DFT (r2SCAN) gives hexagonal Laves phase MoBe₂ an imaginary part of the interband dielectric function at 0.5 eV of 50, an imaginary part of the interband dielectric function at 0.75 eV of 37, an imaginary part of the interband dielectric function at 1 eV of 36, an imaginary part of the interband dielectric function at 1.25 eV of 40, an imaginary part of the interband dielectric function at 1.5 eV of 40 and an imaginary part of the interband dielectric function at 2 eV of 30.
DFT (r2SCAN) gives NaBa₄Al₂B₈O₁₈Cl₃ (P4₂nm) a mean Bader atomic volume of sodium of 9.8 Å^3, a mean Bader atomic volume of barium of 24.9 Å^3, a mean Bader atomic volume of aluminum of 3.5 Å^3, a mean Bader atomic volume of boron of 1.4 Å^3, a mean Bader atomic volume of oxygen of 15.3 Å^3 and a mean Bader atomic volume of chlorine of 32.4 Å^3.
hybrid DFT (HSE06) gives KTlMnCl4 (P21/m) a computed VBM–CBM gap of 5.09 eV.
DFT (r2SCAN) predicts that ZrTi₂Fe (P4/mmm) has a ⟨q_Bader⟩(Zr) of -0.05 e, a ⟨q_Bader⟩(Ti) of 0.78 e and a ⟨q_Bader⟩(Fe) of -1.52 e.
DFT (r2SCAN) predicts that SmNi₂Ge₂ (I4/mmm) has a mean Bader atomic volume of samarium of 17.9 Å^3, a mean Bader atomic volume of nickel of 13.8 Å^3 and a mean Bader atomic volume of germanium of 18.0 Å^3.
DFT (r2SCAN) predicts that La₂GeSi₃ (Imm2) has a density of states at the Fermi level of 0.47 per eV per atom.
hybrid DFT (HSE06) predicts that Cu₂GeSiAs₄ (I4̄) has a computed VBM–CBM gap of 0.00 eV.
r2SCAN+U gives Ba2CrTaO6 (Fm-3m) a volume per atom of 13.1 Å3/atom.